formula & case & method & remark & In 3d XPS binding energy shift vs. the mean over In atoms in the defect-free film [eV] \\
\hline
InGaZnO4 (amorphous, quench rate = 3 K/ps) & In atom (with a share of the trapped electrons; neighbours O at 2.18, 2.19, 2.30, 2.30 and 2.32 Å; nearest metal Ga at 3.15 Å; 3.68 Å from the defect) at interstitial H (charge -1; as a hydroxyl; nearest metals Ga at 2.4 Å, In at 2.5 Å, In at 2.8 Å, In at 3.2 Å and Zn at 3.3 Å) & HSE06 ΔSCF on r²SCAN geometries & not checked against measurements; a learned potential made the glass; it may ionize in a larger cell; metals trap two of the electrons, and in HSE06 such forms are almost never as stable as charge +1; includes a lasting rearrangement of the glass; without the cell's charged background, about 0.2 eV higher per unit of positive charge & -1.46 \\